According to r²SCAN, a neutral Al-on-Ca antisite in Ca2MgAg3Al4 (P-4m2) (30-atom cell, from the pure elements) (remark: doubtful: it includes the strain energy of another functional's geometry) has an energy of formation of 1.3 eV.

According to RS-DDH, SbBrCl3 (P1) has a calculated gap between the highest occupied and lowest unoccupied levels of 3.381 eV.

At the LDA level, CrV4 (R-3m) shows a calculated bandgap of 0.0 eV.

At the HISS level, the V3C(010) surface (Pnma) (9.8 Å thick layer) shows an E_vac − EF of 4.0 eV.